orthorhombic palladium monosilicide (Pnma) | r²SCAN | bulk density of states at the Fermi level 0.250 states/(eV atom)